Computed values

Formula	System	Theory	Remark	Energy change on adsorption of the intact molecule (negative if bound) [eV]
bare (0001) face of cobalt	tricarbonyl(trimethylenemethane)ruthenium adsorbed on a full inhibitor layer of (dimethylamino)trimethylsilane (bound by SiMe3(NMe2) → SiC5H14N* + ½ H2; 2.0 per nm²), supercell area of 1.47 nm²	optB88-vdW//r2SCAN+rVV10	not checked against measurements; it binds more strongly between the inhibitors	-0.85